Computed values

Within ωB97X-D3(BJ), gaseous [(NbCl5)2]⁺ (doublet, cation of: niobium pentachloride dimer) is found to have a partial charge per Nb atom (Hirshfeld) of 0.71 e, a least positive chlorine partial atomic charge (Hirshfeld) of -0.11 e, a maximum Hirshfeld atomic charge q_max(Cl) of -0.01 e, a Hirshfeld Nα − Nβ for each Nb atom of 0.00, a lowest Hirshfeld spin population among the chlorine atoms of 0.00 and a highest Hirshfeld atomic spin density on any Cl atom of 0.46.